Simulation summary

At the r²SCAN+D3(BJ) level, Ag2In2TeSe3 (space group C2) shows a direction-averaged hole mass m$_{h}$ (harmonic mean) of 0.161 m_e and a mixing energy relative to AgInTe$_{2}$ and AgInSe$_{2}$ in the I$\bar{4}$2d structure of 6.388 meV atom⁻¹.